First-principles data

With DFT (PBEsol), we obtain for LaFe2C2 (space group Fddd) a calculated band gap of 0.00 eV. With HSE06 hybrid DFT, we obtain for PdPtGe (space group P3m1, trigonal) (remark: doubtful: it includes the strain energy of another functional's geometry) an energy of formation of -0.57 eV per atom.